DFT results

1. TiIr in contact with CdSe(000-1): r2SCAN with HSE06 band edges (remark: this method failed its lab check) Schottky barrier to the conduction band 0.15 eV, Schottky barrier to the valence band 1.27 eV
2. orthorhombic RuP2(010)/monoclinic HgCdO2(11-1): r2SCAN+rVV10 ideal work of separation 1.55 J m⁻², shortest distance across the interface 1.53 Å, interfacial dipole 0.07 eV
3. hexagonal InN(10-10)/rhombohedral CaPtF6(01-12): r2SCAN+rVV10 ideal work of separation 1.00 J m⁻², shortest distance across the interface 2.20 Å, interfacial dipole -0.44 eV
4. monoclinic BiO2(11-1)/tetragonal SnO2(110): r2SCAN+rVV10 ideal work of separation 0.71 J m⁻², shortest distance across the interface 2.08 Å, interfacial dipole -1.60 eV
5. GaAs/Al0.5625Ga0.4375P0.6875Sb0.3125 on GaAs(001): HSE06 + spin-orbit coupling conduction band discontinuity ΔEc (positive if higher in Al0.5625Ga0.4375P0.6875Sb0.3125) 0.161 eV, valence band discontinuity ΔEv (positive if higher in GaAs) 0.035 eV, theoretical band gap of GaAs 1.304 eV, theoretical band gap of Al0.5625Ga0.4375P0.6875Sb0.3125 1.501 eV
6. cubic SrF2(110)/bcc Nb(110): r2SCAN+rVV10 (remark: an idealized interface; this method failed its lab check) inverse interfacial capacitance density in the static limit -1.9 m²/F, interface contribution to EOT (relaxed ions) -0.6 Å
7. NbPtSi in contact with AlN(000-1): r²SCAN γ_int 2.50 J m⁻²
8. TiSi in contact with 6H-SiC(000-1): r2SCAN with HSE06 band edges (remark: this method failed its lab check) Schottky barrier to the conduction band 1.02 eV, Schottky barrier to the valence band 1.89 eV